{"compound": "W/Mo(2 ML)/W heterostructure with all layers bcc (110)", "system": "bottom layer first, strain at most 0.4%, close-packed rows parallel", "method": "r2SCAN", "remark": "an idealized interface", "net Bader charge per area of the lower W [e/nm²]": -0.7, "net Bader charge per area of the Mo [e/nm²]": 1.4, "net Bader charge per area of the upper W [e/nm²]": -0.7}
{"compound": "the bcc W(110) / 3 atomic planes of N-terminated rock-salt TiN(111) / fcc Cu(111) junction", "system": "listed from the bottom up, matched at 10:9:12 surface cells, strained by up to 2.2%, each crystal's close-packed rows turned from the last one's by 0° then 29°", "method": "r2SCAN", "remark": "an idealized interface", "net Bader charge per area of the lower W [e/nm²]": 11.2, "net Bader charge per area of the TiN [e/nm²]": -15.6, "net Bader charge per area of the upper Cu [e/nm²]": 4.3}
{"compound": "bcc W(110) / Ir2Si-terminated MnP-type IrSi(101) junction", "system": "bottom → top, 15:4 surface cells, ε_max = 2.4%, close-packed rows ∥", "method": "r2SCAN", "remark": "an idealized interface; a lower structure may exist", "net Bader charge per area of the lower W [e/nm²]": 4.0, "net Bader charge per area of the upper IrSi [e/nm²]": -4.0}